Within PBEsol, the ordered BaZnSi$_{0.5}$Sn$_{0.5}$ (11$\bar{2}$0) surface (#187) (slab thickness = 4.5 Å) is found to have a surface energy per unit area of 0.7 J m⁻². Within r2SCAN, χ-WCo$_{3}$ is found to have a net magnetic moment μ of 0.4 μ_B/atom. Within HSE06, a neutral nitrogen vacancy (site 3 of 3) in In$_{3}$AlN$_{3}$As (#156) (32-atom supercell) is found to have a density of states within about 0.4 eV of the Fermi energy of 0.109 states/eV per atom. SrLa$_{2}$Cu$_{6}$ (#191) was studied in PET-OMAD-S (machine-learned potential) (remark: doubtful: it relaxed to a cell whose proportions differ from the given one's by over 8%), where its K$_{0}$ equals 60 GPa. Within HSE06, CaMg2La (Fm-3m) is found to have a density of states within about 0.4 eV of the Fermi energy of 0.690 states/eV per atom. The (100) surface of Cu2HfS3 (P21/m) (12.1 Å film) was studied in HSE06, where its calculated electronic band gap equals 1.5 eV. Within PET-OMat-S (machine-learned potential), MnFe (#187) is found to have a formation energy from the elements of 0.0 eV per atom. Within PET-OMat-S (machine-learned potential), substitutional iron on the manganese site in LaMnSiN (#129) (1/8 substitution) is found to have an energy of substitution of 0.0 eV. the Ba$_{5}$P$_{4}$ (0 0 1) surface (#64) (slab thickness = 16.7 Å) was studied in mBEEF (remark: doubtful: it includes the strain energy of another functional's geometry), where its surface energy per unit area equals 0.4 J m⁻². Within MACE-MPA-0 (machine-learned potential), SnAsSe3 (P63mc) (remark: doubtful: it includes the strain energy of another functional's geometry) is found to have a formation energy from the elements of -0.2 eV per atom. Within HSE06, substitutional lead on the indium site (14-fold site) in SrSc$_{2}$In$_{3}$ (#123) (1/12 substitution) is found to have a density of states within about 0.4 eV of the Fermi energy of 0.534 states/eV per atom. Within PET-MAD-S 1.6 (machine-learned potential), a neutral Mo vacancy (site 2 of 3) in TiMo3Te8 (Pmm2) (24-atom cell, from the pure elements) (remark: doubtful: it includes the strain energy of another functional's geometry) is found to have an E$_{f}$ of 3.0 eV.